Calculated properties

At the ωB97X-D3(BJ) level, the gas-phase ligand exchange Cu(P(CH3)3)(acac) + BH3 → CuH(P(CH3)3) + BH2OC(CH3)(CHC(CH3)(O)) (acac: acetylacetonate) shows an entropy of activation at 298 K with respect to the free reactants (singlet channel, 1 bar standard state) of -159.6 J/(mol K) and a zero-point energy correction to the activation enthalpy from separated reactants (singlet pathway) of 7.2 kJ mol⁻¹.

According to ωB97X-D3(BJ), the gas-phase protolysis MoHCp2(OH) + H2O → MoCp2(OH)2 + H2 has an entropy of activation at 298 K with respect to the free reactants (singlet channel, 1 bar standard state) of -138.1 J/(mol K) and a zero-point energy correction to the activation enthalpy from separated reactants (singlet pathway) of -7.0 kJ mol⁻¹.

At the ωB97X-D3(BJ) level, MoO2I2(g) + (CH3)2NNH2(g) → MoO2(CH3N(CH3)NH)I(g) + HI(g) shows an entropy of activation at 298 K with respect to the free reactants (singlet channel, 1 bar standard state) of -198.0 J/(mol K) and a zero-point energy correction to the activation enthalpy from separated reactants (singlet pathway) of 1.1 kJ mol⁻¹.

According to ωB97X-D3(BJ), the gas-phase protolysis Rh(hfac)(CO)2 + HCl → RhCl(CO)2 + Hhfac (Hhfac: hexafluoroacetylacetone (enol), hfac: hexafluoroacetylacetonate) has an entropy of activation at 298 K with respect to the free reactants (singlet channel, 1 bar standard state) of -130.3 J/(mol K) and a zero-point energy correction to the activation enthalpy from separated reactants (singlet pathway) of 0.9 kJ mol⁻¹.

At the ωB97X-D3(BJ) level, the gas-phase protolysis Co(EtCp)2 + HCOOH → Co(EtCp)(HCOO) + EtCpH (EtCpH: 1-ethylcyclopentadiene) shows an entropy of activation at 298 K and 1 bar, quartet pathway, referenced to the separated reactants of -141.6 J/(mol K) and a zero-point energy correction to the enthalpy of activation relative to separated reactants, quartet pathway of -14.3 kJ mol⁻¹.

At the ωB97X-D3(BJ) (ωB97X-V for some structures) level, the gas-phase reaction MoO2Br2 + Si(OH)3(Si(OH)3) → MoO2(Si(OH)3)Br + SiBr(OH)3 (second reactant: a molecular model of an oxygen vacancy, which is an Si-Si bond; surface modeled: silica) (remark: another of the model's groups binds in the highest saddle, which may lie too low) shows an entropy of activation at 298 K with respect to the free reactants (singlet channel, 1 bar standard state) of -223.4 J/(mol K) and a zero-point energy correction to the activation enthalpy from separated reactants (singlet pathway) of 7.1 kJ mol⁻¹.

According to ωB97X-D3(BJ), the gas-phase reaction MoOCl3 + HN(CH3)2 → MoO(N(CH3)2)Cl2 + HCl has an activation entropy at 298 K and 1 bar relative to the separated reactants on the doublet surface of -182.7 J/(mol K) and a ZPE contribution to ΔH‡ relative to the separated reactants on the doublet surface of -7.9 kJ mol⁻¹.

At the ωB97X-D3(BJ) level, the gas-phase reaction WCl5 + Si(NH2)(OSiH3)3 → W(NHSi(OSiH3)3)Cl4 + HCl (second reactant: a molecular model of an amino group on oxide; surface modeled: silicon oxynitride) shows an activation entropy at 298 K and 1 bar relative to the separated reactants on the doublet surface of -213.7 J/(mol K) and a ZPE contribution to ΔH‡ relative to the separated reactants on the doublet surface of -6.3 kJ mol⁻¹.